Simulation summary

1. Cs2MnVF6 in P4/mmm: r²SCAN+U maximum local moment m_max 4.30 μ_B, magnetic energy difference ΔE = E_other − EFM (lowest-energy other order) -7.6 meV per magnetic atom
2. Mn4OF6 in P4_2/nmc: r²SCAN+U maximum local moment m_max 4.18 μ_B, saturation magnetization 0.00 T, magnetic energy difference ΔE = E_other − EFM (lowest-energy other order) -26 meV per magnetic atom
3. V7O15 in P1: DFT-r2SCAN (remark: the magnetic order is undecided) maximum local moment m_max 1.27 μ_B, saturation magnetization 0.11 T, abs((N_↑ − N_↓)/(N_↑ + N_↓)) at EF 100 %, magnetic energy difference ΔE = E_other − EFM (lowest-energy other order) -5 meV per magnetic atom
4. Sr3FeO5 in P4/mmm: DFT-r2SCAN (remark: the magnetic order is undecided) maximum local moment m_max 3.08 μ_B, saturation magnetization 0.35 T, abs((N_↑ − N_↓)/(N_↑ + N_↓)) at EF 39 %, magnetic energy difference ΔE = E_other − EFM (lowest-energy other order) 4 meV per magnetic atom
5. SrCrF6 in R-3: DFT-r2SCAN maximum local moment m_max 1.61 μ_B, saturation magnetization 0.24 T, magnetic energy difference ΔE = E_other − EFM (lowest-energy other order) 1 meV per magnetic atom
6. HgZn2FeS4 in P-4m2: DFT-r2SCAN maximum local moment m_max 3.24 μ_B, saturation magnetization 0.00 T, magnetic energy difference ΔE = E_other − EFM (lowest-energy other order) -120 meV per magnetic atom
7. SrCoF6 in R-3m: PBE+U maximum local moment m_max 0.88 μ_B, saturation magnetization 0.00 T, magnetic energy difference ΔE = E_other − EFM (lowest-energy other order) -2 meV per magnetic atom
8. Fe2PtGa in F-43m: DFT-r2SCAN maximum local moment m_max 3.03 μ_B, saturation magnetization 1.22 T, abs((N_↑ − N_↓)/(N_↑ + N_↓)) at EF 30 %, magnetic energy difference ΔE = E_other − EFM (lowest-energy other order) 149 meV per magnetic atom